First-principles data

DFT-PBE predicts that DyMn4Si2 (P42/mnm) has a formation energy of -0.39 eV/atom. DFT-PBE predicts that defect stannite ZnIn2Se4 (remark: doubtful: it includes the strain energy of another functional's geometry) has an energy relative to the Aem2 structure of -9.140 meV/atom. SevenNet-0 (machine-learned potential) predicts that CsKH6SnO6 (R3) has a formation energy of -1.37 eV/atom. non-SCC DFTB (tight binding) gives α-quartz SiO2 (-1.2% uniaxial strain parallel to [0001]) an energy relative to the unstrained cell of 0.368 meV/atom and a uniaxial stress, positive in tension of -0.819 GPa.